DFT results

- 1T-HfSe$_{2}$: DFT (LDA) (remark: without LO-TO splitting) highest phonon wavenumber at q = 0 (without LO–TO splitting) 221 cm-1
- K2NiF4-type Ca$_{2}$SiO$_{4}$, +2% biaxial strain parallel to (100): rev-vdW-DF2 calculated VBM–CBM gap 4.35 eV